| crystal | system | method | remark | result |
|---|---|---|---|---|
| reaction RuO(dmpd)* → RuO* + dmpd* on Ru(10-15) | dmpd: 2,4-dimethylpentadienyl | RPBE//rev-vdW-DF2 | - | activation energy (E$_{a}$) relative to the adsorbed reactant state 0.28 eV |
| splitting of surface-bound HF into fluorine and hydrogen adatoms on the (110) face of molybdenum precovered with 10.7 oxygen atoms per square nanometer | supercell area of 1.12 nm² | r2SCAN+rVV10//rev-vdW-DF2 | the same calculation in rev-vdW-DF2 missed its lab check on clean surfaces' barriers; the layer has a lower arrangement that the search missed | activation energy (E$_{a}$) relative to the adsorbed reactant state 0.74 eV; E$_{TS}$ relative to the gas-phase reactant 0.20 eV; transition-state energy relative to that on the clean surface, both referenced to the gas phase 0.49 eV |